{"formula": "Al1 La2 O6 Ru1", "sg": "#87", "case": "ε_biax = +1.5% in the (001) plane", "xc": "MS2", "density of states N(E) averaged over approximately EF ± 0.2 eV [states/eV per atom]": 0.296, "spin polarization near the Fermi level [%]": -99.58, "highest spin moment of any atom [Bohr magnetons]": 0.734}
{"formula": "Ge3 O8 Zr1", "sg": "#10", "xc": "PBE", "heat of formation [eV atom⁻¹]": -1.92}
{"formula": "C1 N4 Nb5", "sg": "#166", "xc": "r²SCAN+D3(BJ)", "cell volume per atom [Å3/atom]": 10.7}
{"formula": "MgZn3B", "sg": "P6/mmm", "case": "at 6 GPa", "xc": "PET-MAD-S 1.6 (machine-learned potential)", "cell volume per atom [Å3/atom]": 13.1}
{"formula": "LuNbO4", "sg": "P-4m2", "xc": "r2SCAN", "remark": "without LO-TO splitting", "highest Γ-point phonon frequency [1/cm]": 658}
{"formula": "Cd4 Pb4 S7 Se1", "sg": "#8", "case": "+1.2% uniaxial deformation along [001]", "xc": "PBEsol", "cell volume per atom [Å3/atom]": 28.5}
{"formula": "Lu2Mn3Co4C3", "sg": "P6/mmm", "xc": "PBE", "a [angstrom]": 4.979, "unit-cell parameter c [angstrom]": 12.61}
{"formula": "Al2 Co1 Ni1", "sg": "#31", "xc": "MACE-MPA-0 (machine-learned potential)", "cell volume per atom [Å3/atom]": 12.0}